BaCaCdSb2 (Cmc21, #36), +2% strain applied along the [100] axis; HSE06; theoretical Eg (direct) 0.903 eV; E(ε) − E(0) 2.576 meV per atom; uniaxial stress (tension positive) 1.297 GPa
C2H4O2SSe (Pc, #7), -2% strain applied along the [010] axis; HSE06+D3; theoretical Eg (direct) 4.675 eV